Calculated properties

Ba4Zr3TiO12 (I4mm) by r2SCAN → volume per atom 14.3 Å³ per atom
tetragonal ordered Hg0.75Zn0.25Te (I-42m, tetragonal) by r²SCAN+rVV10 → elongation of the Wulff shape 1, equilibrium morphology flatness 1.194, Wulff area ratio A_{hkl}/A_total for the dominant form 50 %, area-weighted mean surface energy from the Wulff construction 0.30 J m-2, energy of formation of a 5 nm nanocrystal -0.171 eV/atom, sphericity (Wulff construction) 0.91
tetragonal ordered MgTe0.75S0.25 (I-42m, tetragonal) by r²SCAN+rVV10 → formation energy from the elements -1.16 eV/atom
orthorhombic Sn2Te3 (Pnma, orthorhombic) by vdW-DF3-opt2 → formation energy from the elements -0.18 eV/atom
CrB-type VB (Cmcm), (131) surface by r2SCAN → vacuum work function 3.79 eV
TiTa2Mo (F-43m), (110) surface by r2SCAN (remark: on (110), O next to Ta and Ti, H to Mo, Ta and Ti) → r2SCAN dissociative adsorption energy of H2O (adjacent fragments) -3.26 eV
Hf3ZnN (Cmcm) by r²SCAN+rVV10 → elongation of the Wulff shape 1.01, equilibrium morphology flatness 1.05, Wulff area ratio A_{hkl}/A_total for the dominant form 28 %, area-weighted mean surface energy from the Wulff construction 2.394 J m-2, energy of formation of a 5 nm nanocrystal -0.712 eV/atom, sphericity (Wulff construction) 0.95
Dy2TeS2 (Pnma) by r2SCAN → volume per atom 24.2 Å³ per atom
tetragonal Zr2CuSb3 (P-4m2, tetragonal) by PBEsol → shear modulus 50 GPa, Young's modulus 129 GPa
CuRhS4 (P21/c) by r2SCAN → shear modulus 56 GPa, Young's modulus 144 GPa
orthorhombic Mg2HgSe3 (Cmc21, orthorhombic) by DD-RSH-CAM with spin-orbit coupling → theoretical VBM–CBM gap 2.83 eV
monoclinic Sr4Sn5GeO16 (Cm, monoclinic) by r²SCANh → theoretical VBM–CBM gap 3.39 eV
rhombohedral ordered Hf0.8Ti0.2N (R-3m, rhombohedral) by r2SCAN → volume per atom 11.2 Å³ per atom
monoclinic Cd2Mn3O8 (C2/m, monoclinic) by r2SCAN → ρ_calc 5.90 g cm⁻³, formation energy with respect to competing phases -39 meV atom⁻¹, cohesive energy 4.51 eV/atom
cubic Pb2MgTeO6 (Fm-3m, cubic) by r2SCAN → clamped-ion permittivity ε_∞ computed with the r2SCAN functional 5.11
B3 BeTe by derived from a search for surface states (r²SCAN+rVV10) → surface-to-bulk band gap ratio (semilocal DFT) 85 %